Simulation summary

| Crystal | Space group | Method | Result |
|---|---|---|---|
| Sr2Ni7P4 | Pmn21 | r2SCAN | mean Bader basin volume (Sr) 17.3 Å³; mean Bader basin volume (Ni) 12.4 Å³; mean Bader basin volume (P) 17.2 Å³ |
| Rh2NiTe4 | No. 227 | r2SCAN | mean Bader basin volume (Ni) 16.4 Å³; mean Bader basin volume (Rh) 17.4 Å³; mean Bader basin volume (Te) 27.1 Å³ |
| Cs2AcU3O12 | R-3m | r2SCAN | mean Bader basin volume (Cs) 39.2 Å³; mean Bader basin volume (Ac) 22.0 Å³; mean Bader basin volume (U) 14.2 Å³; mean Bader basin volume (O) 17.0 Å³ |
| Al4Ga4Zn | No. 139 | r2SCAN | mean Bader basin volume (Zn) 16.1 Å³; mean Bader basin volume (Ga) 18.8 Å³; mean Bader basin volume (Al) 14.2 Å³ |
| AlZnCoZr | No. 216 | r2SCAN | mean Bader basin volume (Zr) 13.8 Å³; mean Bader basin volume (Co) 18.5 Å³; mean Bader basin volume (Zn) 16.7 Å³; mean Bader basin volume (Al) 10.8 Å³ |
| BaPtAuAl5 | Imm2 | r2SCAN | mean Bader basin volume (Ba) 25.5 Å³; mean Bader basin volume (Pt) 38.9 Å³; mean Bader basin volume (Au) 36.9 Å³; mean Bader basin volume (Al) 11.9 Å³ |
| C16H16N2O3S | No. 2 | r2SCAN+rVV10 | mean Bader basin volume (C) 9.5 Å³; mean Bader basin volume (H) 6.0 Å³; mean Bader basin volume (O) 15.1 Å³; mean Bader basin volume (N) 12.9 Å³; mean Bader basin volume (S) 31.9 Å³ |
| FeV7 | No. 139 | r2SCAN | mean Bader basin volume (V) 12.4 Å³; mean Bader basin volume (Fe) 15.9 Å³ |
| Rb2PbGeI6 | Fm-3m | r2SCAN+rVV10 | mean Bader basin volume (Rb) 36.0 Å³; mean Bader basin volume (Pb) 25.1 Å³; mean Bader basin volume (Ge) 18.2 Å³; mean Bader basin volume (I) 53.9 Å³ |
| ordered Ge0.5Si0.5As0.5P0.5 | No. 156 | r2SCAN+rVV10 | mean Bader basin volume (Ge) 19.1 Å³; mean Bader basin volume (Si) 12.5 Å³; mean Bader basin volume (As) 27.5 Å³; mean Bader basin volume (P) 30.5 Å³ |
| ordered SnTe0.75S0.25 | No. 166 | r2SCAN+rVV10 | mean Bader basin volume (Sn) 24.7 Å³; mean Bader basin volume (Te) 37.0 Å³; mean Bader basin volume (S) 27.0 Å³ |
| ZnIr3Mg2Y3 | No. 38 | r2SCAN | mean Bader basin volume (Y) 15.4 Å³; mean Bader basin volume (Mg) 6.4 Å³; mean Bader basin volume (Ir) 34.6 Å³; mean Bader basin volume (Zn) 16.1 Å³ |
| BaSrAgGe3 | Fmmm | r2SCAN | mean Bader basin volume (Ba) 27.4 Å³; mean Bader basin volume (Sr) 21.2 Å³; mean Bader basin volume (Ag) 27.2 Å³; mean Bader basin volume (Ge) 28.3 Å³ |
| AuNaBr4 | No. 14 | r2SCAN+rVV10 | mean Bader basin volume (Na) 9.7 Å³; mean Bader basin volume (Au) 21.4 Å³; mean Bader basin volume (Br) 35.3 Å³ |
| Ga2CuAsTe2 | No. 119 | r2SCAN+rVV10 | mean Bader basin volume (Cu) 16.4 Å³; mean Bader basin volume (Ga) 17.6 Å³; mean Bader basin volume (As) 29.6 Å³; mean Bader basin volume (Te) 35.5 Å³ |
| RbScGeTe3 | P21/m | r2SCAN+rVV10 | mean Bader basin volume (Rb) 28.9 Å³; mean Bader basin volume (Sc) 11.8 Å³; mean Bader basin volume (Ge) 21.4 Å³; mean Bader basin volume (Te) 45.2 Å³ |
| La2MgAl7 | P-4m2 | r2SCAN | mean Bader basin volume (La) 24.5 Å³; mean Bader basin volume (Mg) 7.0 Å³; mean Bader basin volume (Al) 23.2 Å³ |
| In2CoMg6 | No. 189 | r2SCAN | mean Bader basin volume (Mg) 8.1 Å³; mean Bader basin volume (Co) 46.9 Å³; mean Bader basin volume (In) 45.4 Å³ |
| Al3ZnCa3 | No. 12 | r2SCAN | mean Bader basin volume (Ca) 16.1 Å³; mean Bader basin volume (Zn) 28.1 Å³; mean Bader basin volume (Al) 33.8 Å³ |
| ZnBaOSe | No. 186 | r2SCAN | mean Bader basin volume (Ba) 26.3 Å³; mean Bader basin volume (Zn) 14.6 Å³; mean Bader basin volume (O) 17.4 Å³; mean Bader basin volume (Se) 33.9 Å³ |
| InCuSr | No. 11 | r2SCAN | mean Bader basin volume (Sr) 24.0 Å³; mean Bader basin volume (Cu) 18.5 Å³; mean Bader basin volume (In) 37.7 Å³ |
| UTlLiSe3 | No. 63 | r2SCAN+rVV10 | mean Bader basin volume (Li) 3.5 Å³; mean Bader basin volume (Tl) 30.9 Å³; mean Bader basin volume (U) 20.9 Å³; mean Bader basin volume (Se) 34.9 Å³ |
| Ga2ZnCu5 | No. 139 | r2SCAN | mean Bader basin volume (Cu) 12.2 Å³; mean Bader basin volume (Zn) 12.0 Å³; mean Bader basin volume (Ga) 13.2 Å³ |
| ZnLi2Cs2F6 | No. 166 | r2SCAN | mean Bader basin volume (Cs) 31.8 Å³; mean Bader basin volume (Li) 3.3 Å³; mean Bader basin volume (Zn) 8.7 Å³; mean Bader basin volume (F) 16.2 Å³ |
| LiTl2ScBr6 | P21/c | r2SCAN+rVV10 | mean Bader basin volume (Li) 3.9 Å³; mean Bader basin volume (Tl) 31.0 Å³; mean Bader basin volume (Sc) 10.3 Å³; mean Bader basin volume (Br) 35.3 Å³ |
| Be2K2F7 | No. 12 | r2SCAN | mean Bader basin volume (K) 19.4 Å³; mean Bader basin volume (Be) 1.3 Å³; mean Bader basin volume (F) 15.5 Å³ |
| Ho8CoGa3 | P63mc | r2SCAN | mean Bader basin volume (Ho) 20.0 Å³; mean Bader basin volume (Co) 29.2 Å³; mean Bader basin volume (Ga) 34.0 Å³ |
| Cu6CaSb2 | No. 123 | r2SCAN | mean Bader basin volume (Ca) 15.3 Å³; mean Bader basin volume (Cu) 13.2 Å³; mean Bader basin volume (Sb) 31.1 Å³ |
| ZrCr2Sr3O9 | No. 5 | r2SCAN+U | mean Bader basin volume (Sr) 15.7 Å³; mean Bader basin volume (Cr) 6.7 Å³; mean Bader basin volume (Zr) 9.5 Å³; mean Bader basin volume (O) 12.4 Å³ |
| ErOF | No. 166 | r2SCAN | mean Bader basin volume (Er) 12.2 Å³; mean Bader basin volume (O) 13.5 Å³; mean Bader basin volume (F) 12.0 Å³ |
| Mo5V2Ti4 | No. 2 | r2SCAN | mean Bader basin volume (Ti) 11.3 Å³; mean Bader basin volume (V) 14.1 Å³; mean Bader basin volume (Mo) 19.3 Å³ |
| In2PdZr | No. 63 | r2SCAN | mean Bader basin volume (Zr) 17.4 Å³; mean Bader basin volume (Pd) 21.5 Å³; mean Bader basin volume (In) 21.2 Å³ |